MgIn2GeO6 (R3)
functional: AM05
volume per atom: 11.2 Å3/atom

PtAg (P4/nmm), 2 + 2 superlattice
functional: GGA-PBEsol
volume per atom: 15.7 Å3/atom

Cu3Zn (I4/mmm)
functional: PET-OMAD-S (machine-learned potential)
volume per atom: 11.8 Å3/atom

GaCo2Ge2 (P-3m1)
functional: GGA-PBEsol
lowest zone-center optical phonon frequency (negative if imaginary): 139.5 cm^-1

SiGe (P3m1), +1.5% biaxial strain in the (0001) plane
functional: GGA-PBEsol
calculated lowest direct bandgap: 0.348 eV

CsMgSbBr6 (P312), at 3 GPa
functional: GGA-PBEsol
lowest zone-center optical phonon frequency (negative if imaginary): -30.52 cm^-1
ε∞ (isotropic average): 4.150
directionally averaged long-wavelength refractive index: 2.037
extraordinary minus ordinary refractive index: -0.103

PtPdIr8 (P4/m)
functional: PET-OMat-S (machine-learned potential)
G_VRH: 163.0 GPa
VRH-averaged elastic modulus E: 414.7 GPa
highest Gamma-point phonon wavenumber of the calculated cell: 195.0 cm^-1
excess enthalpy over a mechanical mixture of I4/m Ir4Pt and I4/m Ir4Pd: -0.668 meV per atom
VRH Poisson's ratio: 0.272
aggregate compressional wave velocity VP: 5.000 km/s

Ag4PdCa (F-43m), +1% biaxial strain in the (111) plane
functional: HSE
calculated electronic band gap: 0.00 eV